DFT results

Within r²SCAN+D3(BJ), MgPb₂SeTe₂ (P3m1, trigonal) (at 3 GPa) is found to have a mean atomic volume of 27.9 Å³ per atom.
Al₃N₅Y₂ (I4/mmm, tetragonal) was studied in r²SCAN (remark: without LO-TO splitting), where its ω_max(Γ) equals 887 cm^-1.
Al₅Cu (Pmmn, orthorhombic) was studied in PET-OMat-S (machine-learned potential) (remark: without LO-TO splitting), where its ω_max(Γ) equals 348 cm^-1.
Within mBJ, BiO₁₄Sb₃Sn₄ (R3̄m, rhombohedral) is found to have a calculated E_gap of 2.98 eV.
Ge₂Pt₃SiTi₃ (I4̄m2, tetragonal) (+1.5% biaxial strain in the (001) plane) was studied in PBE, where its calculated Eg^dir equals 1.078 eV.
Within SevenNet-0 (machine-learned potential), AlLa₃O₆ (P3m1, trigonal) is found to have a mean atomic volume of 14.8 Å³ per atom.
Within PBEsol, ordered Ge₀.₉Si₀.₁ (I4̄m2, tetragonal) (+1.5% shear strain between [100] and [001]) is found to have an E_strained − E_unstrained of 0.980 meV per atom and a shear component of the stress tensor of 0.929 GPa.
GeMoSi₃Zr (Amm2, orthorhombic) was studied in PBEsol, where its mean atomic volume equals 15.1 Å³ per atom.
ZrCo2 (Fd-3m) was studied in PBEsol, where its electronic density of states near the Fermi level (within about 0.2 eV) equals 1.233 states/eV per atom.
Within PBEsol, a 2D sheet of MoS₆W₂ (+0.5% biaxial strain in its plane) is found to have an E_strained − E_unstrained of 0.649 meV per atom and a mean in-plane 2D stress (positive = tensile) of 0.890 N/m.
ordered ZnS₀.₆₂₅Se₀.₃₇₅ (P3m1, trigonal) was studied in PBEsol, where its calculated E_gap equals 1.41 eV.
Ga5AlN4P2 (P3m1) was studied in PET-MAD-S 1.6 (machine-learned potential), where its mean atomic volume equals 13.8 Å³ per atom.
ordered InP₀.₅As₀.₂₅Sb₀.₂₅ (Cm, monoclinic) was studied in MACE-MPA-0 (machine-learned potential), where its mean atomic volume equals 29.5 Å³ per atom.
Within PBEsol, Mo₂W (P3̄m1, trigonal) (+3.6% biaxial strain in the (0001) plane, other dimensions held) is found to have a lowest optical-branch frequency at the BZ center (negative for an imaginary mode) of 157.9 cm^-1.
Within PBEsol, Hf₂O₉Sr₃Zr (P4/mmm, tetragonal) is found to have a mean atomic volume of 13.9 Å³ per atom.
RuCo2NiSi8 (Pmmm) (+2.4% shear strain between [010] and [100]) was studied in PBEsol, where its calculated E_gap equals 0.00 eV.